First-principles data

Crystal	Case	Method	Wiberg bond index of the Nb–N bond to the leaving group	Partial charge on the central Nb from IAO population analysis [e]	IAO atomic charge on the departing N atom [e]	WBI(Nb–F, forming)
first transition state for breaking the Nb-N bond of the cluster NbO(OH)2-NHNbO(OH)2 (modelling the oxidised surface of niobium nitride) with HF in water	3 further explicit waters, etchant at 1 mol/L, a path on which the metal first binds the new group; at this point: Nb-F forms	ωB97M-V/SMD//B3LYP-D4	0.39	1.83	-0.95	0.04